Calculated properties

reaction Ti(N(CH3)2)2Cl* → Ti(N(CH3)2)Cl* + N(CH3)2* on Si/Ti-terminated Ti5Si3(0001) by RPBE//rev-vdW-DF2 (remark: the program warned about an electronic state) -> activation barrier from the adsorbed reactant 0.49 eV